Calculated properties

Calculations on a neutral Sb-on-P antisite defect (SbP) (site 4 of 5) in B$_6$P$_5$Sb in Cm (calculated in a cell of 48 atoms) with GW (G0W0 from HSE06) yield a calculated widest band gap in the vicinity of the Fermi level of 1.255 eV and a calculated energy of the lowest unoccupied state relative to the highest occupied state of 1.255 eV.

Calculations on LuScInF7 in Immm with B3LYP yield a lowest photon energy hν with α ≥ 10 μm⁻¹ of 5.989 eV, a reflectance at 589 nm of 5.683 %, a n at 589 nm of 1.626, a 589 nm extinction coefficient of 0.000, a n at 193 nm of 2.259 and a 193 nm extinction coefficient of 0.480.

Calculations on LiAg3Cl4 in I-42m with HSE yield a volume per atom of 25.6 Å³/atom.

Calculations on a 2D sheet of ZrSeHI in R3m (layer count 1) with r²SCAN+D3(BJ) yield a cleaving energy of 0.42 J m⁻².

Calculations on the (11$\bar{2}$0) surface of Zr$_3$NbGa$_2$C$_2$ in P3m1 (4.9 Å slab) with HSE (remark: doubtful: it includes the strain energy of another functional's geometry) yield a surface energy σ of 2.24 J m⁻².

Calculations on Cd2Zn5S6Se in R3m with r²SCAN yield a lattice parameter along the a axis of 3.913 angstrom and a c-axis lattice parameter of 68.22 angstrom.

With HISS, we obtain for Ac$_2$NOCl in P3m1 a calculated widest band gap in the vicinity of the Fermi level of 3.130 eV and a calculated energy of the lowest unoccupied state relative to the highest occupied state of 3.130 eV.

Calculations on the (11$\bar{2}$0) surface of Ti$_3$AgS$_6$ in R$\bar{3}$ (8.8 Å slab) with HSE yield a density of states N(E) averaged over approximately E$_F$ ± 0.2 eV of 0.184 states/eV per atom.

With r²SCAN+rVV10, we obtain for a N-for-O substitution (NO) in rutile RuO$_2$ (doped with 25% nitrogen) a density of states N(E) averaged over approximately E$_F$ ± 0.4 eV of 0.779 states/eV per atom.

With PET-OMAD-S (machine-learned potential), we obtain for Cd$_2$Zn$_3$SSe$_4$ in C2 a lowest zone-centre optic mode frequency (negative when imaginary) of 56.98 1/cm.

With r²SCAN+D3(BJ)-ATM, we obtain for Zr5C4N in Immm an E$_f$ of -1.31 eV/atom.

With r²SCAN+D3(BJ), we obtain for the (110) surface of Hf$_4$IrAu in P4/mmm (9.1 Å slab) (remark: doubtful: it includes the strain energy of another functional's geometry) a surface energy σ of 2.26 J m⁻².